Computed values

PbSe₆SrZr₂ (#31)
functional: r2SCAN
average distance between Pb and its 8 nearest neighbours: 3.267 angstrom

Au₂Ba₅Sr₂ (#164)
functional: HSE06
calculated band-gap energy: 0.00 eV

SnY₆Zn₅ (#71), neutral boron interstitial (Bᵢ), 24-atom cell, from the pure elements
functional: HSE06
remark: doubtful: it includes the strain energy of another functional's geometry
energy of formation: 1.22 eV

Al₃AsGaSb₃ (112̄0) surface (#156), 6.4 Å film
functional: PBEsol
IP: 5.06 eV

CoSi₂Zr₃ (100) surface (#62), 10.5 Å film
functional: LDA
remark: doubtful: it includes the strain energy of another functional's geometry
surface formation energy: 2.02 J m-2

Hf4InGaN2 (P-6m2)
functional: r2SCAN
N(E) within ~0.4 eV of EF: 0.318 states/eV per atom

Fe12B5Si (Immm), neutral Fe vacancy (14-fold site), 36-atom cell, from the pure elements
functional: SevenNet-l3i5 (machine-learned potential)
energy of formation: 1.58 eV

Ba₃NaO₉Ta₂ (#164), sulfur dopant on an oxygen site (S_O) (next to 2 Ta), 1 in 18
functional: SevenNet-l3i5 (machine-learned potential)
energy of substitution: 2.44 eV

N₃Y₂Zr (#139), neutral oxygen interstitial (Oᵢ), 30-atom cell, from the pure elements
functional: SevenNet-l3i5 (machine-learned potential)
energy of formation: -1.97 eV

LiCaCoH6 (F-43m)
functional: r2SCAN
formation energy: -0.49 eV/atom

CaPTeY (#160)
functional: GLLB-SC
calculated band-gap energy: 1.33 eV

Sc3Ni2Ga (P4/mmm)
functional: PET-OMat-S (machine-learned potential)
K0: 95 GPa